Calculated properties

Q: What does LAK on r2SCAN geometries give for an O atom (bonded to 1 In, 1 Ga and 2 Zn; 3.14 Å from the defect) at an O vacancy holding one H (charge -1; as H on metal; the missing O was bonded to 2 In and 1 Zn; nearest metals Zn at 1.7 Å, In at 1.7 Å, In at 2.3 Å, Zn at 3.2 Å and In at 3.3 Å) in low-density non-crystalline InGaZnO4 (mass density 5.53 g/cm³) (remark: such values missed their lab check; a learned potential made the glass; metals trap two of the electrons, and in HSE06 such forms are almost never as stable as charge +1; the sign means little, as η is near 1)?
A: The C_Q(¹⁷O) is 3.91 MHz.